First-principles data

Q: What does r2SCAN molecular dynamics give for the recoil ejection of HCl from the surface of OH-bearing amorphous Al₂O₃ in reconstructed form, with HCl added at 7.2 per nm² (kick along the outward normal to the group HCl as a whole, which has no covalent bonds to the surface and whose Cl is outermost, 1.11 nm² cell at 0 K) (remark: not checked against measurements; may be off, as the trajectory didn't conserve energy well; a learned potential made the glass)?
A: The estimated outward kinetic energy of the ejected HCl after a recoil of 0.3336 eV is 0.02 eV.